Calculated properties

crystal; case; functional; remark; ⁶⁹Ga isotropic hyperfine coupling [MHz]; axial hyperfine coupling constant b of ⁶⁹Ga (with A∥ = a + 2b) [MHz]
GaN; nitrogen–aluminum complex (N(i)–Al(Ga)), charge +2, spin 1/2, about C1 symmetry, nucleus: Ga with 4 N at 1.89 to 2.06 Å, 2.84 Å from the atom with the most spin; DD-PBE0 on HSE06 geometries; the isotropic part lacks core polarization; 71.1; 24.4